transition-state theory on r2SCAN+rVV10 run on amorphous HfO2 with 6.7 OH per nm², reaction [C7H5O2]* + Hf(NMe2)4 → NMe2* + [C7H5O2]Hf(NMe2)3* (Hf(NMe2)4 = tetrakis(dimethylamido)hafnium) at a full inhibitor layer of benzoic acid (bound by PhCOOH + OH* → C7H5O2* + H2O; 5.0 per nm²), 1.19 nm² cell, gas at 10 Pa (remark: not checked against measurements; from a constrained structure, not a true saddle; one patch of a glass that a learned potential made; the final products' energy is unknown; with estimated vibrations) finished: log10 of the net turnover frequency in s⁻¹ at 150 °C, neglecting competing reactions = -77.5, log10 of the net turnover frequency in s⁻¹ at 250 °C, neglecting competing reactions = -64.1, log10 of the net turnover frequency in s⁻¹ at 350 °C, neglecting competing reactions = -55.1
transition-state theory on rev-vdW-DF2//r2SCAN+rVV10 run on bare Ru(10-10) surface, reaction [C6H6N]* + MoCl5 → Cl* + [C6H6N]MoCl4* at a full inhibitor layer of aniline (bound by aniline → C6H6N* + ½ H2; 3.3 per nm²), 0.92 nm² supercell, gas pressure 10 Pa (remark: not checked against measurements; each molecule is taken to wait as the bound ion; its electronic state is in doubt; r2SCAN+rVV10's magnetism here may be an artefact; the adsorbed precursor is ionized, so this holds only at about one per cell; the product can fall back, so it assumes a further step that takes 1 s; with estimated vibrations) finished: log10 of the net turnover frequency in s⁻¹ at 250 °C, neglecting competing reactions = -4.6, log10 of the net turnover frequency in s⁻¹ at 400 °C, neglecting competing reactions = -5.4, log10 of the net turnover frequency in s⁻¹ at 550 °C, neglecting competing reactions = -7.1
transition-state theory on r2SCAN+rVV10 run on bare W(110), reaction MoCl5 → MoCl4* + Cl* at a full inhibitor layer of pinacolborane (bound by HBpin → BC6H12O2* + ½ H2; 2.7 per nm²), 1.48 nm² cell, gas at 10 Pa (remark: not checked against measurements; each molecule is taken to wait as the bound ion; from a constrained structure, not a true saddle; the adsorbed precursor is ionized, so this holds only at about one per cell; the inhibitors move aside, over an unknown barrier; the rate leaves out the wait in a deeper state, so may be far too fast; the top may be a constrained point on the way into the layer; with estimated vibrations) finished: log10 of the net turnover frequency in s⁻¹ at 250 °C, neglecting competing reactions = 1.3, log10 of the net turnover frequency in s⁻¹ at 400 °C, neglecting competing reactions = 3.6, log10 of the net turnover frequency in s⁻¹ at 550 °C, neglecting competing reactions = 4.0
transition-state theory on optB88-vdW//r2SCAN+rVV10 run on bare Cu(111) surface, reaction Ru(C6H6)(chd) → C12H13Ru* + H* (by C-H scission; Ru(C6H6)(chd) = (benzene)(1,3-cyclohexadiene)ruthenium) at a full inhibitor layer of aniline (bound by aniline → C6H6N* + ½ H2; 5.4 per nm²), 1.48 nm² supercell, gas pressure 10 Pa (remark: not checked against measurements; a surface atom is drawn up, over an unknown barrier; from a constrained structure, not a true saddle; the final products' energy is unknown; with estimated vibrations) finished: log10 of the net turnover frequency in s⁻¹ at 150 °C, neglecting competing reactions = -29.4, log10 of the net turnover frequency in s⁻¹ at 250 °C, neglecting competing reactions = -23.9, log10 of the net turnover frequency in s⁻¹ at 350 °C, neglecting competing reactions = -20.1
transition-state theory on r2SCAN+rVV10 run on amorphous Ta2O5 at 4.7 OH·nm⁻² bearing the O-Ru(EtCp)* species left when Ru(EtCp)(NC4H4) reacts with O-H* and loses its pyrrolyl ligand as pyrrole, reaction Ru(EtCp)* + H2 → RuH(EtCp)* + H* (with that H on an atom that held the fragment), 1.27 nm² supercell, gas pressure 10 Pa (remark: not checked against measurements; one patch of a glass that a learned potential made; the product can fall back, so it assumes a further step that takes 1 s; the slab has a lower form; with estimated vibrations) finished: log10 of the net turnover frequency in s⁻¹ at 150 °C, neglecting competing reactions = -17.8, log10 of the net turnover frequency in s⁻¹ at 250 °C, neglecting competing reactions = -16.6, log10 of the net turnover frequency in s⁻¹ at 350 °C, neglecting competing reactions = -15.8, log10 of the net turnover frequency in s⁻¹ at 450 °C, neglecting competing reactions = -15.3
transition-state theory on rev-vdW-DF2//r2SCAN+rVV10 run on amorphous SiO2 with 4.1 OH per 100 Å² of surface, reaction [C6H5O3P]H* + Ru(EtCp)2 → [C6H5O3P]Ru(EtCp)* + EtCpH (Ru(EtCp)2 = bis(ethylcyclopentadienyl)ruthenium) at a full inhibitor layer of phenylphosphonic acid (bound by PhPO3H2 + OH* → PC6H6O3* + H2O; 3.4 per nm²), less one molecule per cell,, 1.45 nm² supercell, gas pressure 10 Pa (remark: not checked against measurements; an unconfirmed saddle; one patch of a glass that a learned potential made; the separated products may be too high; the slab has a lower form; with estimated vibrations) finished: log10 of the net turnover frequency in s⁻¹ at 150 °C, neglecting competing reactions = -25.7, log10 of the net turnover frequency in s⁻¹ at 250 °C, neglecting competing reactions = -21.5, log10 of the net turnover frequency in s⁻¹ at 350 °C, neglecting competing reactions = -18.5
transition-state theory on r2SCAN+rVV10 run on TiN(111) with θ(O) = 1 at the next N sites and θ(H) = 1/3 on top of the O, reaction O-H* + Hf(MeCp)2Me2 → O-Hf(MeCp)2Me* + CH4 (Hf(MeCp)2Me2 = dimethylbis(methylcyclopentadienyl)hafnium), 1.62 nm² supercell, gas pressure 10 Pa (remark: this method missed its lab check on sticking probabilities; a higher saddle may lie on the way) finished: log10 of the net turnover frequency in s⁻¹ at 150 °C, neglecting competing reactions = 2.9, log10 of the net turnover frequency in s⁻¹ at 250 °C, neglecting competing reactions = 2.1, log10 of the net turnover frequency in s⁻¹ at 350 °C, neglecting competing reactions = 1.5, log10 of the net turnover frequency in s⁻¹ at 450 °C, neglecting competing reactions = 1.1
transition-state theory on optB88-vdW//r2SCAN+rVV10 run on O-precovered Mo(110) (θ = 0.5 ML, threefold hollows, 2×1 structure), reaction MoO2Cl2 → MoOCl2* + O* at a full inhibitor layer of butanethiol (bound by BuSH → C4H9S* + ½ H2; 5.0 per nm²), less one molecule per cell,, 1.82 nm² supercell, gas pressure 10 Pa (remark: not checked against measurements; from a constrained structure, not a true saddle; the inhibitors move aside, over an unknown barrier; the product can fall back, so it assumes a further step that takes 1 s; the reference layer relaxed to a lower form; the top may be a constrained point on the way into the layer; with estimated vibrations) finished: log10 of the net turnover frequency in s⁻¹ at 250 °C, neglecting competing reactions = -2.2, log10 of the net turnover frequency in s⁻¹ at 400 °C, neglecting competing reactions = -4.5, log10 of the net turnover frequency in s⁻¹ at 550 °C, neglecting competing reactions = -6.2
transition-state theory on HSE06-D3(BJ)//r2SCAN+rVV10 run on a-Si3N4 with 4.3 NH2/nm² and 4.3 NH/nm², reaction N-H* + Hf(NMe2)4 → N-Hf(NMe2)3* + HNMe2 (Hf(NMe2)4 = tetrakis(dimethylamido)hafnium) at a full inhibitor layer of pinacolborane (bound by HBpin + H* → BC6H12O2* + H2; 1.7 per nm²), 1.16 nm² supercell, gas pressure 10 Pa (remark: not checked against measurements; its edge-sharing tetrahedra may be unusually reactive; one patch of a glass that a learned potential made; the slab has a lower form; with estimated vibrations) finished: log10 of the net turnover frequency in s⁻¹ at 150 °C, neglecting competing reactions = -16.1, log10 of the net turnover frequency in s⁻¹ at 250 °C, neglecting competing reactions = -14.6, log10 of the net turnover frequency in s⁻¹ at 350 °C, neglecting competing reactions = -13.6
transition-state theory on optB88-vdW//r2SCAN+rVV10 run on wurtzite CoO(0001) with 5.7 bridging OH per nm² (a model of cobalt's native oxide), reaction O-H* + MoO2Cl2 → O-MoO2Cl* + HCl at a full inhibitor layer of aniline (bound by aniline + OH* → C6H6N* + H2O; 3.6 per nm²), 1.40 nm² cell, gas at 10 Pa (remark: not checked against measurements; this method nearly closes the oxide's gap; with estimated vibrations) finished: log10 of the net turnover frequency in s⁻¹ at 250 °C, neglecting competing reactions = 4.2, log10 of the net turnover frequency in s⁻¹ at 400 °C, neglecting competing reactions = 4.2, log10 of the net turnover frequency in s⁻¹ at 550 °C, neglecting competing reactions = 4.1